- Al1 In1 Te3 (space group Cc, monoclinic), (010) slab, 12.9 Å film: r2SCAN+D3(BJ)-ATM ionization energy 5.2 eV
- Co2 Ni2 Pd1 (space group R3m, rhombohedral), Li$_\text{Pd}$ center, 14.3% Li: PBEsol density of states within about 0.4 eV of the Fermi level 1.175 states/eV per atom, spin polarisation near the Fermi level -66.08 %, net spin moment of the cell 34.76 μB, largest spin moment on one atom 1.792 μB
- spinel magnesium orthosilicate: PBEsol+SOC calculated widest gap near the Fermi level 5.011 eV, calculated gap between filled and empty levels 5.011 eV; vs measured: Mg2SiO4 (forsterite, Pnma): band gap 8.7 eV (300 K, normal-incidence specular reflectance)
- Ca2AuCu4As3 (space group P-4m2): HSE06 calculated band gap 0.0 eV
- Ba1 Ge1 Ir1 (space group P4/nmm, tetragonal), As$_\text{Ge}$ center, 1 in 16: PBEsol substitution energy -0.4 eV
- Bi5 S3 Sb1 Te6 (space group Cm, monoclinic), ultrathin sheet, 1 layer: r2SCAN+D3(BJ)+SOC (remark: doubtful) electron affinity 4.8 eV
- K3RbGe2I8 (space group Amm2): PET-MAD-S 1.6+D3(BJ) (machine-learned potential) (remark: doubtful: the cell and its end members may not have kept one structure) energy of mixing from Rb2GeI4 and K2GeI4 in the I4/mmm structure 0.734 meV/atom
- Cl6 Mg2 Mn1, O$_\text{Cl}$ center (next to 1 Mg and 2 Mn) in a sheet, 1 in 18: HSE06 (remark: doubtful) ionization energy 7.3 eV
- Mg1 O8 Ta2 Zr1 (space group P2, monoclinic), P$_\text{O}$ center (site 2 of 4), 1 in 16: HSE06 calculated widest gap near the Fermi level 1.475 eV, calculated gap between filled and empty levels 1.475 eV, net spin moment of the cell 1 μB
- rubidium calcium chloride (space group I4/mcm, tetragonal), (100) slab, 14.7 Å film: HSE06 calculated band gap 6.2 eV
- MnAlSi (space group P4/nmm), (001) surface, 11.4 Å film: LDA (remark: doubtful: it includes the strain energy of another functional's geometry) surface energy 1.9 J/m²
- Ca2 O3 Zn1 (space group Cmc2$_{1}$, orthorhombic), (100) slab, 11.2 Å film: HSE06 electron affinity 1.0 eV
- Cs2IrClBr5 (space group I4mm), (100) surface, 14.7 Å film: PBEsol density of states within about 0.2 eV of the Fermi level 0.814 states/eV per atom, spin polarisation near the Fermi level -70.03 %, largest spin moment on one atom 0.570 μB
- B4 Fe3 (space group Immm, orthorhombic), S$_\text{B}$ center (9-fold site), 1 in 20: PBEsol density of states within about 0.4 eV of the Fermi level 0.670 states/eV per atom, spin polarisation near the Fermi level -33.85 %, net spin moment of the cell 15.09 μB, largest spin moment on one atom 1.344 μB
- CsCl-type LaAg (space group Pm-3m), In substituting for Ag, 1 in 16: optB88-vdW density of states within about 0.4 eV of the Fermi level 1.145 states/eV per atom
- Mo1 W5 (space group C2/m, monoclinic), (110) slab, 9.0 Å film: PBEsol work function 4.2 eV